Computed values

| Compound | Space group | System | Method | Remark | Result | experimental value |
|---|---|---|---|---|---|---|
| silica (SiO₂) | #15 | Ir-on-Si substitution (site 2 of 2), 1 out of 18 | DFT-PBEsol | doubtful | computed largest eigenvalue gap in the neighborhood of the Fermi level 2.039 eV | undoped SiO2 (quartz, P3121): band gap = 9.0 eV (approximate) |
| NiPt₂Zn(100) surface | #139 | 7.8 Å slab | DFT-HSE06 | - | computed energy gap 0.0 eV | - |
| CGeSi₂ | #25 | neutral Si vacancy defect (site 5 of 6), 48-atom supercell, referenced to the pure elements | DFT-PBEsol | - | E_form -1.0 eV | - |
| LaZnAl2Si | I4mm | Hf substituting for La, 1 in 9 | DFT-r2SCAN | - | substitution energy 2.7 eV | - |
| Pd6CuAs | I4/mmm | (100) surface, 8.1 Å film | DFT-HSE06 | - | N(E) within ~0.2 eV of EF 0.452 states/eV per atom | - |
| FeNi₇ | #123 | neutral Ni vacancy defect (site 1 of 3), Ni-rich case, periodic cell with 32 atoms | SevenNet-0 (machine-learned potential) | - | E_form 1.2 eV | - |
| CrNb(110) surface | #221 | 10.8 Å slab | DFT (LDA) | - | electron work function 4.4 eV | - |
| O₄TaV | #13 | neutral O vacancy defect (next to 1 Ta and 2 V), 24-atom supercell | DFT-r2SCAN | - | average outward breathing displacement of the defect's nearest neighbours -0.027 Å; maximum host-atom displacement Δr_max 0.100 Å | - |
| Ti3AlC | Pm-3m | Ga substituting for Ti, 1 in 24 | DFT-HSE06 | - | N(E) within ~0.4 eV of EF 0.447 states/eV per atom | - |
| NaLiBe2As2 | P-3m1 | (11-20) surface, 7.6 Å film | TPSS | doubtful: it includes the strain energy of another functional's geometry | surface energy per unit area 0.6 J/m^2 | - |
| Pt₃S₄SeTe | - | neutral Se on the S site (site 2 of 2) in a sheet, 36-atom supercell, referenced to the pure elements | MACE-MPA-0 (machine-learned potential) | - | E_form 0.0 eV | - |
| Ni5Cu2Ga | I4/mmm | neutral Ni vacancy (next to 4 Ga and 8 Ni), 32-atom cell, from the pure elements | DFT-r2SCAN | - | E_form 1.3 eV | - |